Computed values

- monoclinic Sn3Se4TeS (Cm), lattice fixed to that of Pt3Se4TeS: N12-SX calculated band gap 0.0 eV